Computed values

zincblende GeSi / DFT-r2SCAN / share of the positive part of the expansion at 300 K that modes with a negative Grüneisen parameter cancel, by r2SCAN 11 % / mean linear thermal expansion at 300 K in the full quasi-harmonic approximation by r2SCAN 4.6 10⁻⁶/K / thermal pressure coefficient with every mode excited by r2SCAN 1.32 MPa/K
Ta3V3C (I41/amd) / DFT-r2SCAN / share of the positive part of the expansion at 300 K that modes with a negative Grüneisen parameter cancel, by r2SCAN 0.00 % / mean linear thermal expansion at 300 K in the full quasi-harmonic approximation by r2SCAN 6.1 10⁻⁶/K / thermal stress on silicon for each kelvin (from the expansion by r2SCAN) 1.16 MPa/K
copper germanide (Cu3Ge) (I4/mmm) / DFT-r2SCAN / share of the positive part of the expansion at 300 K that modes with a negative Grüneisen parameter cancel, by r2SCAN 0.00 % / mean linear thermal expansion at 300 K in the full quasi-harmonic approximation by r2SCAN 22.5 10⁻⁶/K / product of Young's modulus and the square of r2SCAN's mean linear expansion at 300 K 50.5 J/(m³ K²)
Cs2NaFeF6 (Fm-3m) / DFT-r2SCAN / share of the positive part of the expansion at 300 K that modes with a negative Grüneisen parameter cancel, by r2SCAN 0.00 %
MgPdF6 (R-3) / DFT-r2SCAN / share of the positive part of the expansion at 300 K that modes with a negative Grüneisen parameter cancel, by r2SCAN 0.00 %
Al (Fm-3m) / DFT-r2SCAN / share of the positive part of the expansion at 300 K that modes with a negative Grüneisen parameter cancel, by r2SCAN 0.00 % / mean linear thermal expansion at 300 K in the full quasi-harmonic approximation by r2SCAN 18.6 10⁻⁶/K; vs expt.: linear thermal expansion coefficient 25 10⁻⁶/K (at STP)
spinel MgRh2O4 / DFT-r2SCAN / share of the positive part of the expansion at 300 K that modes with a negative Grüneisen parameter cancel, by r2SCAN 7 % / mean linear thermal expansion at 300 K in the full quasi-harmonic approximation by r2SCAN 4.6 10⁻⁶/K
Mg3HfNi8Ga4 (Pmmm) / DFT-r2SCAN / share of the positive part of the expansion at 300 K that modes with a negative Grüneisen parameter cancel, by r2SCAN 0.00 % / mean linear thermal expansion at 300 K in the full quasi-harmonic approximation by r2SCAN 16.2 10⁻⁶/K
terbium dodecaboride (TbB12) (Fm-3m) / DFT-r2SCAN / share of the positive part of the expansion at 300 K that modes with a negative Grüneisen parameter cancel, by r2SCAN 1 % / mean linear thermal expansion at 300 K in the full quasi-harmonic approximation by r2SCAN 4.1 10⁻⁶/K; vs expt.: linear thermal expansion coefficient 3.2 10⁻⁶/K
Be2ScTaO6 (R-3) / DFT-r2SCAN / share of the positive part of the expansion at 300 K that modes with a negative Grüneisen parameter cancel, by r2SCAN 1 % / mean linear thermal expansion at 300 K in the full quasi-harmonic approximation by r2SCAN 3.7 10⁻⁶/K
BeB2O4 (Cc) / DFT-r2SCAN / share of the positive part of the expansion at 300 K that modes with a negative Grüneisen parameter cancel, by r2SCAN 0.00 % / mean linear thermal expansion at 300 K in the full quasi-harmonic approximation by r2SCAN 3.0 10⁻⁶/K
face-centered cubic thulium / DFT-r2SCAN / share of the positive part of the expansion at 300 K that modes with a negative Grüneisen parameter cancel, by r2SCAN 4 % / mean linear thermal expansion at 300 K in the full quasi-harmonic approximation by r2SCAN 9.3 10⁻⁶/K; vs expt.: Tm (hcp, P63/mmc): linear thermal expansion coefficient 13.3 10⁻⁶/K
hexagonal palladium monotelluride / DFT-r2SCAN / share of the positive part of the expansion at 300 K that modes with a negative Grüneisen parameter cancel, by r2SCAN 0.00 % / mean linear thermal expansion at 300 K in the full quasi-harmonic approximation by r2SCAN 16.6 10⁻⁶/K
BaEuF4 (P21/m) / DFT-r2SCAN / share of the positive part of the expansion at 300 K that modes with a negative Grüneisen parameter cancel, by r2SCAN 0.00 % / mismatch between 17 × 10⁻⁶/K and the mean linear thermal expansion at 300 K by r2SCAN 7.4 10⁻⁶/K
calcium ferrite-type CaAl2O4 / DFT-r2SCAN / share of the positive part of the expansion at 300 K that modes with a negative Grüneisen parameter cancel, by r2SCAN 0.00 % / mean linear thermal expansion at 300 K in the full quasi-harmonic approximation by r2SCAN 8.4 10⁻⁶/K; vs expt.: CaAl2O4 (P21/c): linear thermal expansion coefficient 6.5 10⁻⁶/K (273 to 1073 K)
selenium(IV) oxide (SeO2) (P42/mbc) / r2SCAN+rVV10 / share of the positive part of the expansion at 300 K that modes with a negative Grüneisen parameter cancel, by r2SCAN 0.00 %
Si7C (P-43m) / DFT-r2SCAN / share of the positive part of the expansion at 300 K that modes with a negative Grüneisen parameter cancel, by r2SCAN 15 % / mean linear thermal expansion at 300 K in the full quasi-harmonic approximation by r2SCAN 3.3 10⁻⁶/K
Sc3Ni2Os4 (Cmcm) / DFT-r2SCAN / share of the positive part of the expansion at 300 K that modes with a negative Grüneisen parameter cancel, by r2SCAN 0.00 % / mean linear thermal expansion at 300 K in the full quasi-harmonic approximation by r2SCAN 7.5 10⁻⁶/K / mismatch between 8 × 10⁻⁶/K and the mean linear thermal expansion from 300 to 1000 K by r2SCAN 0.4 10⁻⁶/K
magnesium zirconate (MgZrO3) (R3c) / DFT-r2SCAN / share of the positive part of the expansion at 300 K that modes with a negative Grüneisen parameter cancel, by r2SCAN 1 % / mean linear thermal expansion at 300 K in the full quasi-harmonic approximation by r2SCAN 8.1 10⁻⁶/K
Sc6IrO12 (R-3) / DFT-r2SCAN / share of the positive part of the expansion at 300 K that modes with a negative Grüneisen parameter cancel, by r2SCAN 0.00 % / mean linear thermal expansion at 300 K in the full quasi-harmonic approximation by r2SCAN 7.2 10⁻⁶/K
Mg4V2O9 (P-3c1) / DFT-r2SCAN / share of the positive part of the expansion at 300 K that modes with a negative Grüneisen parameter cancel, by r2SCAN 0.00 % / mean linear thermal expansion at 300 K in the full quasi-harmonic approximation by r2SCAN 10.7 10⁻⁶/K
lithium azide (LiN3) (C2/m) / DFT-r2SCAN / share of the positive part of the expansion at 300 K that modes with a negative Grüneisen parameter cancel, by r2SCAN 0.00 % / product of Young's modulus and the square of r2SCAN's mean linear expansion at 300 K 101.4 J/(m³ K²)
protactinium dicarbide (PaC2) (I4/mmm) / DFT-r2SCAN / share of the positive part of the expansion at 300 K that modes with a negative Grüneisen parameter cancel, by r2SCAN 0.00 % / mean linear thermal expansion at 300 K in the full quasi-harmonic approximation by r2SCAN 7.8 10⁻⁶/K / thermal pressure coefficient from 300 to 1000 K by r2SCAN 4.57 MPa/K
Na3N (Pnma) / DFT-r2SCAN / share of the positive part of the expansion at 300 K that modes with a negative Grüneisen parameter cancel, by r2SCAN 0.00 % / mean linear thermal expansion at 300 K in the full quasi-harmonic approximation by r2SCAN 48.1 10⁻⁶/K / product of Young's modulus and the square of r2SCAN's mean linear expansion at 300 K 65.2 J/(m³ K²)
corundum-type Mg4Ta2O9 / DFT-r2SCAN / share of the positive part of the expansion at 300 K that modes with a negative Grüneisen parameter cancel, by r2SCAN 0.00 % / mean linear thermal expansion at 300 K in the full quasi-harmonic approximation by r2SCAN 8.3 10⁻⁶/K
Cd4BeS5 (I-4) / DFT-r2SCAN / share of the positive part of the expansion at 300 K that modes with a negative Grüneisen parameter cancel, by r2SCAN 25 % / mean linear thermal expansion at 300 K in the full quasi-harmonic approximation by r2SCAN 5.8 10⁻⁶/K / mismatch between 17 × 10⁻⁶/K and the mean linear thermal expansion at 300 K by r2SCAN 11.4 10⁻⁶/K
Ca4Ta2O9 (P-3c1) / DFT-r2SCAN / share of the positive part of the expansion at 300 K that modes with a negative Grüneisen parameter cancel, by r2SCAN 1 % / mean linear thermal expansion at 300 K in the full quasi-harmonic approximation by r2SCAN 8.3 10⁻⁶/K
Ga3Al3O8 (Cm) / DFT-r2SCAN / share of the positive part of the expansion at 300 K that modes with a negative Grüneisen parameter cancel, by r2SCAN 12 %
Sc2WO6 (P42/mnm) / DFT-r2SCAN / share of the positive part of the expansion at 300 K that modes with a negative Grüneisen parameter cancel, by r2SCAN 11 % / mean linear thermal expansion at 300 K in the full quasi-harmonic approximation by r2SCAN 4.9 10⁻⁶/K
FeCo4Ga (C2/m) / DFT-r2SCAN / share of the positive part of the expansion at 300 K that modes with a negative Grüneisen parameter cancel, by r2SCAN 0.00 % / mean linear thermal expansion at 300 K in the full quasi-harmonic approximation by r2SCAN 10.2 10⁻⁶/K / thermal stress on silicon for each kelvin (from the expansion by r2SCAN) 2.23 MPa/K
CaNiO3 (Cmcm) / DFT-r2SCAN / share of the positive part of the expansion at 300 K that modes with a negative Grüneisen parameter cancel, by r2SCAN 0.00 % / mean linear thermal expansion at 300 K in the full quasi-harmonic approximation by r2SCAN 8.6 10⁻⁶/K
terbium niobate (TbNbO4) (I41/amd) / DFT-r2SCAN / share of the positive part of the expansion at 300 K that modes with a negative Grüneisen parameter cancel, by r2SCAN 38 % / mean linear thermal expansion at 300 K in the full quasi-harmonic approximation by r2SCAN 3.4 10⁻⁶/K / highest thermal expansion in any direction at 300 K by r2SCAN 11.4 10⁻⁶/K / lowest thermal expansion in any direction at 300 K by r2SCAN -0.9 10⁻⁶/K / thermal expansion along the least expanding axis at 300 K by r2SCAN -0.9 10⁻⁶/K / spread of the thermal expansion among the three axes at 300 K by r2SCAN 12.3 10⁻⁶/K